First-principles data

DFT-r2SCAN predicts that S on O's site next to a vacancy of Si in alpha-quartz SiO2 (space group P3221) (charge 0, C1 symmetry, local vibrational mode: the 2nd highest of 2, mostly of atoms other than the defect's S, in a phonon gap) (remark: its lab check passed, but had no case like this; the defect's name may not fit its relaxed structure) has a harmonic frequency of 923 cm^-1 and a vibrational frequency in the harmonic approximation with the defect's sulfur-32 replaced by sulfur-34 of 921 cm^-1.
DFT-r2SCAN gives P on N's site next to a vacancy of Ga in wurtzite GaN (space group P63mc) (charge -3, Cs symmetry, local vibrational mode: the 3rd highest of 3, in a phonon gap) (remark: its lab check passed, but had no case like this) a harmonic frequency of 400 cm^-1.
DFT-PBEsol predicts that an O(Se)-H(i) pair in 2H-Se2W (2H polytype, at the measured lattice, charge 0, C3v symmetry, local vibrational mode: the highest of 4, mainly a stretch of O-H) has an ω_harm (72-site cell, 1 k-point) of 3006 cm^-1.
DFT-PBEsol predicts that the band of the Ga-O stretch of OH bonded to Ga (the higher in wavenumber of 2 such; one mode per cell) at the reacting site before the step O-H* + TiCl4 → O-TiCl3* + HCl on a-InGaZnO4 (6.9 OH/nm²) (1.2 nm² surface cell) (remark: such values missed their lab check in r2SCAN+rVV10; one small patch, and a learned potential made the glass) has a harmonic vibrational frequency of 669 cm^-1.